DFT results

| compound | space group | case | method | remark | result |
|---|---|---|---|---|---|
| CsRb5C2O6F2 | Pm | - | SevenNet-l3i5 (machine-learned potential) | - | volume 20.6 Å³/atom |
| SrMgAl3 | I-4m2 | - | HSE12 | without LO-TO splitting | highest zone-center phonon 358 cm-1 |
| Cs2ZnCl3F2 | Amm2 | - | HSE03 | doubtful: the cell and its end members may not have kept one structure | energy of mixing from Cs2ZnF5 and Cs2ZnCl5 in the P4/mmm structure -19.34 meV/atom |
| KHBr2 | C2/c | - | LDA | - | electron effective mass 0.38 m_e |
| sodium bismuth titanate | P4mm | - | HSE | - | formation energy -2.51 eV/atom |
| ScNaTe2 | P-3m1 | - | vdW-DF2 | - | elastic Debye temperature 216.7 K |
| V2MoFe | Fm-3m | - | MACE-MPA-0 (machine-learned potential) | - | longitudinal speed of sound in a polycrystal 7.027 km/s; transverse speed of sound in a polycrystal 3.354 km/s; elastic Debye temperature 474.6 K |
| LiIBr2 | P63/mmc | +2% uniaxial strain along [1-100], other dimensions held | revPBE0 | - | calculated band gap 2.59 eV |